Pb2LaNbO6 in P4/mmm / WC / average volume per atom 16.0 A^3/atom
CsSrCl3 in P1 / revPBE+D3(BJ) (remark: doubtful) / harmonic average of the effective mass of holes over crystal directions 2.344 m_0
platinum diselenide (PtSe2) in P6_3/mmc / r2SCAN+rVV10 / computed band gap E_g 0.00 eV; vs observed: PtSe2 (1T, P-3m1): band gap 0.62 eV (film, bilayer, scanning tunneling spectroscopy)
CsCl-type AlRh / DFT-PBEsol / average volume per atom 13.1 A^3/atom
Hg8S3Se3Te2 in P3m1 / DFT (LDA) / average volume per atom 27.9 A^3/atom
ScGe2TaO6 in Fm-3m, at 12 GPa / DFT-PBE / lattice parameter a 7.874 Å / theoretical density 6.356 g/cm3 / ⟨d_NN⟩ 2.114 Å / shortest center-to-vertex distance in the Ta coordination polyhedron 1.939 Å / d_max from Ta to its first coordination shell 1.939 Å / relative change in volume ΔV/V_0 -6.264 %
Sn3SiO8 in Immm / rigid-ion Morse (force field) / bulk modulus B 226 GPa
AuAlSb4O12 in P2/m / SevenNet-l3i5 (machine-learned potential) / G_Hill 31.59 GPa / modulus of elasticity (Hill average) 87.77 GPa